Simulation summary

O interstitial near the amorphous HfO<sub>2</sub>/amorphous In<sub>2</sub>O<sub>3</sub> interface (distance to interface 2 = 3.4 Å, in a-HfO<sub>2</sub>, local coordination 3 Hf + 1 O at q = 0, 3 Hf at q = -2) was studied in HISS (remark: one site in one model; one charge is only metastable; the same calculation in HSE06 missed its lab check), where its thermodynamic transition level ε(0/-1) relative to the valence band maximum of amorphous In<sub>2</sub>O<sub>3</sub> equals 3.18 eV.